At the PBE0-D3(BJ)//ωB97X-D3(BJ) level, the gas-phase dissociation SbMe2(NCO) → SbMe(NCO) + CH3 (remark: not checked against measurements) shows a bond dissociation energy D_0 of 2.47 eV.

According to HSE06, interstitial Ru in alpha-GeSe (Pnma) (remark: a lower state may be missing; less sure for a partly filled d or f shell; this method missed its lab check) has a transition level (2+/0) above E<sub>v</sub> of 0.62 eV and a transition level (2+/0) below E<sub>c</sub> of 0.75 eV.

At the harmonic transition-state theory on optB88-vdW//rev-vdW-DF2 level, the reaction H<sub>2</sub>* + F* → HF* + H* on Si-terminated TaSi<sub>2</sub>(10-12) (remark: the same calculation in rev-vdW-DF2 missed its lab check on barriers; DFT didn't follow the whole path) shows a log10(k<sub>f</sub>/s⁻¹) at 200 °C, per site at unit coverages of -3.1, a log10(k<sub>f</sub>/s⁻¹) at 300 °C, per site at unit coverages of -1.1, a log10(k<sub>f</sub>/s⁻¹) at 400 °C, per site at unit coverages of 0.4 and a log10 of the site-normalized backward rate constant in s⁻¹ at unit coverages, 300 °C of 8.3.

According to transition-state theory on optB88-vdW//r²SCAN+rVV10, the reaction BuSH → SBu* + H* (by S-H scission; BuSH = butanethiol) on clean (100) surface of copper (1.01 nm² cell, gas at 10 Pa) (remark: r2SCAN+rVV10 missed its lab check on sticking probabilities; assumes that the H is carried off) has a log10 of the net turnover frequency in s⁻¹ at 150 °C, neglecting competing reactions of 4.4, a log10 of the net turnover frequency in s⁻¹ at 250 °C, neglecting competing reactions of 4.4, a log10 of the net turnover frequency in s⁻¹ at 350 °C, neglecting competing reactions of 4.3 and a log10 of the net turnover frequency in s⁻¹ at 450 °C, neglecting competing reactions of 4.1.

According to PBEsol, the band of the Ge-Cl stretch of Cl bonded to Ge (one mode per cell) at the reacting site after the step HfCl4 → HfCl3* + Cl* on pristine Ge(100) in the p(2×2) asymmetric-dimer structure (1.3 nm² cell) (remark: not checked against measurements; the product may have lower forms) has an absolute IR intensity A per cell (E-field perpendicular to the surface) of 3.9 km/mol.

According to r²SCAN+rVV10, Ta in place of Hf at the 180° domain wall on (100) in polar orthorhombic (Pca21) HfO2 (with the tetragonal pattern kept and the polar layers in register, charge +1, defect at (0, 0, 0) of the non-polar parent's cell, one defect per 51 Å² of wall, wall moving with oxygen staying in its cation tetrahedron) (remark: not checked against measurements; depends on the cell's width) has a pristine-wall migration barrier for the same area of wall of 0.308 eV.

At the r²SCAN+rVV10 level, the reaction [C2F3O2]* + Ru(tmm)(CO)3 → [C2F3O2]Ru(tmm)(CO)2* + CO (Ru(tmm)(CO)3 = tricarbonyl(trimethylenemethane)ruthenium) at a full inhibitor layer of CF3COOH (bound by CF3COOH → C2O2F3* + ½ H2; 6.3 per nm²), less one molecule per cell, on clean (0001) surface of ruthenium (1.57 nm² cell) (remark: not checked against measurements) shows a ΔE<sub>rxn</sub> (separated reactants → adsorbed products) of 2.27 eV.

According to HSE06, a substitutional Cd impurity in elemental silicon (Si) (charge +1, spin 3/2, about Td symmetry, nucleus: Si with 4 Si at 2.35 to 2.36 Å, 5.97 Å from the atom with the most spin, mean of 12 alike) (remark: the isotropic part lacks core polarization) has a ²⁹Si isotropic hf coupling (A<sub>xx</sub> + A<sub>yy</sub> + A<sub>zz</sub>)/3 of -4.43 MHz and a silicon-29 dipolar hyperfine coupling constant (A∥ − A<sub>iso</sub>)/2 of -1.74 MHz.

At the r²SCAN+rVV10 level, the reaction In(C2H5)* + 2 F* → In vacancy + InF2(C2H5)(g) at a top In atom (originally bonded to 3 O and 3 F) on fluorinated In<sub>2</sub>O<sub>3</sub>(111) surface of the bixbyite phase at a F coverage of 3.4 nm⁻² (1.78 nm² cell) (remark: not checked against measurements; a state may be metastable) shows a desorption energy of the etching product of 5.02 eV.

According to scalar-relativistic r²SCAN, the isolated neutral Mn–Sr diatomic system (lowest electronic state found) has a splitting between the two lowest-energy electron configurations found (R = 2.4 Å) of 0.12 eV, a splitting between the two lowest-energy electron configurations found (R = 2.6 Å) of 0.27 eV, a splitting between the two lowest-energy electron configurations found (R = 2.8 Å) of 0.38 eV and a splitting between the two lowest-energy electron configurations found (R = 3 Å) of 0.26 eV.

At the ωB97M-V/SMD//B3LYP-D4 level, H<sub>3</sub>PO<sub>4</sub> attack on an InCl<sub>2</sub>(H<sub>2</sub>O)-PH<sub>2</sub> cluster representing InP with In–P bond rupture in aqueous medium (3 further explicit waters, etchant at 1 mol/L, a path on which the metal first binds the new group) (remark: this method missed its lab check; includes the metal's uptake of water; the metal may hold too few waters) shows an electronic energy change on forming the reactant complex from the isolated reactants of -50.8 kJ mol⁻¹, an electronic energy of the first saddle point (In–O bond formation) measured from the separated reactants of -38.4 kJ mol⁻¹, a ΔE<sub>el</sub>(INT1, bond intact, new non-aqua ligand on the metal) vs. separated reactants of -69.0 kJ mol⁻¹, an electronic energy of TS2 (2 H transfers) relative to the separated reactants of -2.5 kJ mol⁻¹, a relative electronic energy of intermediate 2 with the bond uncleaved and a new ligand other than water at the metal center (separated reactants = 0) of -83.9 kJ mol⁻¹ and an electronic energy of the third saddle point (In-P breaking) relative to the separated-reactant limit of -55.8 kJ mol⁻¹.

At the LDA level, monoclinic (P21/c) Hf0.5Zr0.5O2 with La on 6.25% of the cation sites and F on 3.12% of the anion sites (stress-free, one quasi-random Hf15Zr15La2O62F2 cell) (remark: not checked against measurements) shows an energy relative to the polar o-phase (Pca2_1) of -24.7 meV per formula unit.

At the LAK on r²SCAN geometries level, an O atom (bonded to 3 Ga; to 4 Ga without the defect; 2.40 Å from the defect) at an O vacancy holding two H (charge +2; as one H on metal and a hydroxyl; the missing O was bonded to 2 Ga and 2 Zn; nearest metals Ga at 1.8 Å, Zn at 2.2 Å, Ga at 2.3 Å, Zn at 2.5 Å and Ga at 3.2 Å) in amorphous Ga-Zn oxide (Ga:Zn = 5:1) (remark: such values missed their lab check; a learned potential made the glass) shows a ¹⁷O quadrupole coupling C_Q (eQV_zz/h) of 5.11 MHz.

At the r²SCAN ΔSCF level, a Zn atom (neighbours O at 2.04, 2.05, 2.17, 2.27 and 2.39 Å; H at 1.82 Å; nearest metal In at 3.10 Å; 1.82 Å from the defect) at interstitial H (charge -1; as H on metal; nearest metals Zn at 1.8 Å, In at 1.9 Å, Zn at 2.9 Å, Ga at 3.0 Å and Zn at 3.2 Å) in amorphous phase of In-Ga-Zn-O with 1:1:2 cation stoichiometry (remark: not checked against measurements; a learned potential made the glass; usually not the lowest form at this charge; without the cell's charged background, about 0.2 eV higher per unit of positive charge) shows a ΔBE(Zn 2p) relative to the Zn mean in the defect-free film of -0.17 eV.

According to HSE06, interstitial F in amorphous In-Zn-O with an In/Zn atomic ratio of 5/1 (at a site where it rests at charge -1 as a fluoride ion, with F bonded to In at 2.16 Å, In at 2.40 Å, In at 2.47 Å, In at 2.50 Å, Fermi level at the conduction band minimum, against ½F2) (remark: a learned potential made the glass; not checked against measurements; one site in one model) has a defect formation energy E^f[X^q] for q = -1 of -2.23 eV.

At the ωB97M-V//ωB97X-D3(BJ) level, the unimolecular decomposition of the free PCl<sub>3</sub> cation to Cl + PCl<sub>2</sub>⁺ (remark: not checked against measurements) shows an energy of dissociation at 0 K of 2.03 eV.